| crystal | symmetry | case | functional | remark | result |
|---|---|---|---|---|---|
| ZrB2 | P6/mmm | Ru migration by the interstitial mechanism | PBEsol on r2SCAN geometries | not checked against measurements; may not be converged with the cell's size | formation energy of the highest transition state for Ru migration, referenced to bulk Ru 11.23 eV |
| MoSi2 | I4/mmm | Li migration by the interstitial mechanism | optB86b-vdW on r2SCAN geometries | not checked against measurements; may not be converged with the cell's size | formation energy of the highest transition state for Li migration, referenced to bulk Li 5.08 eV |
| WSi<sub>2</sub> | I4/mmm, tetragonal | tin diffusing interstitially | PBEsol on r2SCAN geometries | not checked against measurements; may not be converged with the cell's size; a lower, disordered structure isn't counted | formation energy of the highest transition state for Sn migration, referenced to bulk Sn 10.88 eV |